First-principles data

PBEsol predicts that O on N's site in a stack of orthorhombic Hf0.5Zr0.5O2 between TiN(111) electrodes with 5.6 more O per nm² (3.5 Å inside the electrode from interface 1, at a site bonded to 6 Ti, 6.3×10¹³ per cm²) (remark: one site in one model) has a Bader charge of the O atom of -1.39 e.

PBEsol predicts that oxygen interstitial in an molybdenum(110)/amorphous Al<sub>2</sub>O<sub>3</sub>/molybdenum(110) stack (3.3 Å inside the electrode from interface 1, 8.9×10¹³ per cm²) (remark: one site in one model) has a Bader charge of the O atom of -1.24 e.

PBEsol predicts that O substituting for N in a TaN(001)/monoclinic HfO<sub>2</sub>(001)/TaN(001) stack (4.3 Å inside the electrode from interface 1, at a site bonded to 6 Ta, 7.5×10¹³ per cm²) (remark: one site in one model) has a Bader charge of the O atom of -1.35 e.